Computed values

Within PBE, BaCrO2 (space group P4/mmm) (on the lattice of SrCrO2) is found to have an average nearest-neighbour interatomic distance of 2.152 Å and a mean distance d_avg of the 8 nearest atoms from the Ba site of 2.641 Å.
NbV (space group Pm-3m) was studied in SCAN (remark: without LO-TO splitting), where its maximum zone-center phonon frequency (no LO-TO splitting) equals 255 cm-1.
Within PBE, ZrFe4P2 (space group P4_2/mnm) is found to have a ΔE_f of -0.72 eV atom⁻¹.
A sheet of MoSSe (+6% biaxial strain in its plane) was studied in Stillinger-Weber (force field), where its total energy per atom referenced to zero strain equals 73.69 meV per atom and its mean in-plane 2D stress (positive = tensile) equals 5.656 N/m.